Computed values

Task: estimate the HSEsol result for the Al4PAsSb2(010) surface (No. 8) (8.3 Å film).
Answer: calculated smallest direct gap 1.786 eV

Task: estimate the PBEsol result for the In2Ga3AsSb4(100) surface (No. 44) (8.7 Å film).
Answer: calculated smallest direct gap 0.541 eV

Q: What does PBEsol give for the Cs2RuO2Cl4(100) surface (No. 139) (3.6 Å film)?
A: The calculated smallest direct gap is 1.407 eV.

Q: What does HSE06 give for the Rb3HCl2(11-20) surface (No. 164) (9.0 Å film)?
A: The calculated smallest direct gap is 3.594 eV.

Task: estimate the PBEsol result for the (001) surface of SrSeO4 (I41/a) (6.1 Å film).
Answer: calculated smallest direct gap 3.776 eV

Task: estimate the HSE06 result for the (11-20) surface of CaTlSbCl6 (P312) (14.0 Å film).
Answer: calculated smallest direct gap 4.019 eV

Task: estimate the HSE06 result for the (010) surface of HgZn3SSe3 (Cm) (8.0 Å film).
Answer: calculated smallest direct gap 2.400 eV

Q: What does r2SCAN+SOC give for the InGa2P2Sb(100) surface (No. 44) (8.1 Å film)?
A: The calculated smallest direct gap is 1.069 eV.

Task: estimate the r2SCAN result for the CsK4H5(110) surface (No. 12) (11.5 Å film).
Answer: calculated smallest direct gap 2.749 eV

Task: estimate the HSE06 result for the ZrNbNO3(100) surface (No. 4) (5.0 Å film).
Answer: calculated smallest direct gap 3.826 eV

Q: What does TASK give for a sheet of PtS2 (P63mc) (2 layers)?
A: The calculated smallest direct gap is 1.900 eV.

Q: What does HISS give for the Hg3ZnTe4(11-20) surface (No. 160) (6.8 Å film)?
A: The calculated smallest direct gap is 1.847 eV.

Q: What does HSE06 give for ZnSnPSb (No. 9)?
A: The calculated smallest direct gap is 0.873 eV and the hole mass (harmonic mean over directions) is 0.127 m_e.

Q: What does HSE06 give for the (010) surface of In3Ga2P3Sb2 (Cm) (8.4 Å film)?
A: The calculated smallest direct gap is 1.794 eV.

Q: What does HISS give for the (11-20) surface of Zn4SSe3 (P3m1) (9.8 Å film)?
A: The calculated smallest direct gap is 3.532 eV.

Q: What does HSE06 give for the (10-10) surface of Rb2LiRhBr6 (P-3m1) (18.9 Å film)?
A: The calculated smallest direct gap is 3.085 eV.